DFT results

r2SCAN predicts that Sn3SeTe2 (No. 12) (+1.6% uniaxial strain parallel to [010]) has a longest distance from Sn to its first shell of neighbours of 3.223 Å and a mean transverse strain of -0.463 %.

r2SCAN gives CdSnGe2O7 (C2) (-2.4% biaxial strain in the (001) plane) a longest distance from Sn to its first shell of neighbours of 2.092 Å and a strain normal to the (001) plane of 2.484 %.

PBE+D3(BJ) predicts that ordered SnS1.25Se0.75 (No. 8) (+1.5% uniaxial strain parallel to [010]) has a longest distance from Sn to its first shell of neighbours of 2.717 Å and a mean transverse strain of -0.464 %.

PBEsol predicts that SnSi2O6 (No. 21) ((001) in-plane biaxial strain of -1.6%) has a longest distance from Sn to its first shell of neighbours of 1.926 Å and a strain normal to the (001) plane of 2.090 %.

LDA predicts that ordered Sn0.5Ge0.1Si0.4 (No. 44) ((001) in-plane biaxial strain of -2%) has a longest distance from Sn to its first shell of neighbours of 2.767 Å and a strain normal to the (001) plane of 1.767 %.

PBEsol predicts that Ca2AgSn (No. 38) has a longest distance from Sn to its first shell of neighbours of 3.263 Å.

PBE gives BaSnZr2O6 (Pmm2) (-1.2% biaxial strain in the (010) plane) a longest distance from Sn to its first shell of neighbours of 2.400 Å and a strain normal to the (010) plane of 0.865 %.

PBE predicts that HfSnS4 (No. 65) (at 0.5 GPa) has a longest distance from Sn to its first shell of neighbours of 2.678 Å and a change in volume of -0.692 %.

PBE gives epsilon-Ag3Sn (No. 59) ((001) in-plane biaxial strain of -0.75%) a longest distance from Sn to its first shell of neighbours of 3.060 Å and a strain normal to the (001) plane of 1.135 %.

PBE gives SnSi2Ge3 (Imm2) (+2.4% biaxial strain in the (001) plane) a longest distance from Sn to its first shell of neighbours of 2.702 Å and a strain normal to the (001) plane of -1.799 %.

PBE predicts that Sn2Ge2STe3 (Cm) (-1% biaxial strain in the (010) plane) has a longest distance from Sn to its first shell of neighbours of 3.326 Å and a strain normal to the (010) plane of 0.501 %.

PBE gives AgCuAu2Sn2 (No. 63) a longest distance from Sn to its first shell of neighbours of 3.123 Å.